First-principles data

Formula & Symmetry & Theory & Energy of formation [eV/atom] & experimental value \\
\hline
B82-Zr$_{2}$Al & - & r2SCAN & -0.39 & - \\
cubic NbOsSb & F-43m, cubic & PBE & -0.25 & - \\
orthorhombic CrAsO$_{4}$ & Cmcm, orthorhombic & r2SCAN & -1.77 & CrAsO4 (phase not stated): formation enthalpy = -1062.1 kJ/mol (298.15 K) \\
tetragonal Na$_{2}$HgO$_{2}$ & I4/mmm, tetragonal & PBE & -1.08 & - \\